First-principles data

| Compound | Symmetry | Case | Functional | Remark | ΔE_sub [eV] |
|---|---|---|---|---|---|
| tungsten (W) | - | substitutional nickel atom, 1-in-32 replacement | SevenNet-l3i5 (machine-learned potential) | - | 0.8 |
| 312 MAX phase Ti3C2Ge | - | zirconium on the titanium site (6-fold site), 1-in-24 replacement | PBE | doubtful: it includes the strain energy of another functional's geometry | 0.5 |
| PtNiSi2 | Pmn21 | Zn substituting for Ni, 1 in 8 | r2SCAN | doubtful: it includes the strain energy of another functional's geometry | 2.0 |
| monoclinic In5PAs4 | Cm, #8 | germanium on the indium site (site 2 of 5), 1-in-15 replacement | PBEsol | doubtful | 0.8 |